Simulation summary

| crystal | space group | theory | remark | result |
|---|---|---|---|---|
| CaTa₂O₆ (calcium metatantalate) | P4/mmm, no. 123 | PET-OMat-S (machine-learned potential) | - | elastic constant C44 55.78 GPa; Poisson's ratio (Hill average) 0.299; longitudinal speed of sound in a polycrystal 6.950 km/s; transverse speed of sound in a polycrystal 3.722 km/s; elastic Debye temperature 516.4 K |
| InGaAsBi | P3m1 | HSE | - | elastic constant C44 21.50 GPa; Poisson's ratio (Hill average) 0.270; longitudinal speed of sound in a polycrystal 3.634 km/s; transverse speed of sound in a polycrystal 2.040 km/s; elastic Debye temperature 217.1 K |
| Mg4Rh3Ir | R-3m | PET-OMat-S (machine-learned potential) | - | elastic constant C44 50.90 GPa; Poisson's ratio (Hill average) 0.290; longitudinal speed of sound in a polycrystal 4.909 km/s; transverse speed of sound in a polycrystal 2.669 km/s; elastic Debye temperature 357.8 K |
| Cd2Sn4Se5Te | P3m1 | MACE-MPA-0 (machine-learned potential) | - | elastic constant C44 19.21 GPa; Poisson's ratio (Hill average) 0.344; longitudinal speed of sound in a polycrystal 3.287 km/s; transverse speed of sound in a polycrystal 1.604 km/s; elastic Debye temperature 178.3 K |
| SnGaMg₄ | P4/mmm, no. 123 | PET-OMAD-S (machine-learned potential) | - | elastic constant C44 22.34 GPa; Poisson's ratio (Hill average) 0.288; longitudinal speed of sound in a polycrystal 4.523 km/s; transverse speed of sound in a polycrystal 2.470 km/s; elastic Debye temperature 284.5 K |
| Cd6SeTe5 | P-4m2 | PET-OMat-S (machine-learned potential) | - | elastic constant C44 19.40 GPa; Poisson's ratio (Hill average) 0.328; longitudinal speed of sound in a polycrystal 3.140 km/s; transverse speed of sound in a polycrystal 1.588 km/s; elastic Debye temperature 161.7 K |
| Ca₂RbBO₃Br₂ | R32, no. 155 | SevenNet-l3i5 (machine-learned potential) | - | elastic constant C44 2.73 GPa; Poisson's ratio (Hill average) 0.287 |
| Mg4Zn3O7 | I4/mmm | PET-OMAD-S (machine-learned potential) | - | elastic constant C44 119.2 GPa; Poisson's ratio (Hill average) 0.255; longitudinal speed of sound in a polycrystal 7.788 km/s; transverse speed of sound in a polycrystal 4.469 km/s; elastic Debye temperature 697.1 K |
| Bi₂Eu₃ | P3̄m1, no. 164 | SevenNet-0 (machine-learned potential) | - | elastic constant C44 7.24 GPa; Poisson's ratio (Hill average) 0.387; longitudinal speed of sound in a polycrystal 2.274 km/s; transverse speed of sound in a polycrystal 0.977 km/s; elastic Debye temperature 97.39 K |
| NiSc2SiO6 | R-3 | PET-OMat-S (machine-learned potential) | - | elastic constant C44 66.31 GPa; highest zone-centre vibration of the computed cell 725.6 cm⁻¹; Poisson's ratio (Hill average) 0.295; longitudinal speed of sound in a polycrystal 7.443 km/s; transverse speed of sound in a polycrystal 4.013 km/s; elastic Debye temperature 615.8 K |
| SnZr₂ | I4/mcm, no. 140 | PET-MAD-S 1.6 (machine-learned potential) | - | elastic constant C44 70.47 GPa; Poisson's ratio (Hill average) 0.249; longitudinal speed of sound in a polycrystal 4.992 km/s; transverse speed of sound in a polycrystal 2.886 km/s; elastic Debye temperature 335.6 K |
| Ba2Co2OSe2F2 | I4/mmm | SevenNet-l3i5 (machine-learned potential) | - | elastic constant C44 18.46 GPa; Poisson's ratio (Hill average) 0.342; longitudinal speed of sound in a polycrystal 4.240 km/s; transverse speed of sound in a polycrystal 2.078 km/s; elastic Debye temperature 258.6 K |
| Sn₂YMg | P4/mmm, no. 123 | PET-OMat-S (machine-learned potential) | - | elastic constant C44 23.86 GPa; Poisson's ratio (Hill average) 0.316; longitudinal speed of sound in a polycrystal 3.875 km/s; transverse speed of sound in a polycrystal 2.011 km/s; elastic Debye temperature 229.5 K |
| In6BAs7 | R3m | PET-MAD-S 1.6 (machine-learned potential) | - | elastic constant C44 24.68 GPa; Poisson's ratio (Hill average) 0.320; Vickers hardness (empirical estimate) 3.608 GPa; longitudinal speed of sound in a polycrystal 4.049 km/s; transverse speed of sound in a polycrystal 2.083 km/s; elastic Debye temperature 233.3 K |
| GaGd₃O | Pm3̄m, no. 221 | GGA-PBEsol | not the ground state | elastic constant C44 42.06 GPa; largest spin moment on one atom 6.893 μB; Poisson's ratio (Hill average) 0.258; longitudinal speed of sound in a polycrystal 4.146 km/s; transverse speed of sound in a polycrystal 2.369 km/s; elastic Debye temperature 285.3 K |
| Au₂BaO₂ | I4₁/amd, no. 141 | PET-OMat-S (machine-learned potential) | - | elastic constant C44 18.53 GPa; Poisson's ratio (Hill average) 0.337 |